| Compound | Symmetry | Functional | E_form [eV per atom] |
|---|---|---|---|
| TaNbNi2 | P4/mmm | LDA | -0.19 |